{"formula": "orthorhombic K2PdTe2", "sg": "Cmc2_1", "xc": "MACE-MPA-0 (machine-learned potential)", "maximum phonon frequency at Γ (simulation cell) [cm^-1]": 181.5}
{"formula": "orthorhombic Ba3O8PbV2", "sg": "Amm2", "xc": "MACE-MPA-0 (machine-learned potential)", "maximum phonon frequency at Γ (simulation cell) [cm^-1]": 615.6, "energy of mixing ΔE_mix (reference states: Ba2VO4 and Pb2VO4, both in space group I4/mmm) [meV atom⁻¹]": -3.680}